Computed values

With r2SCAN meta-GGA, we obtain for a random substitutional alloy of La₁.₈Bi₀.₂Sn₂O₇ in Fd3̄m (remark: The cell didn't keep the structure that is given, since the atoms of one kind of site moved 0.08 Å together, so its values are those of a distorted form) a ΔHf of -2.69 eV per atom. Calculations on Sr6PdN in C2/m with r2SCAN+rVV10 yield a ΔHf of -0.38 eV per atom. Calculations on cubic YbPdBi in F4̄3m with r2SCAN+rVV10 yield a ΔHf of -0.88 eV per atom. Calculations on monoclinic Ta₂PdSe₄S₂ in C2/m with r2SCAN+rVV10 yield a ΔHf of -0.85 eV per atom.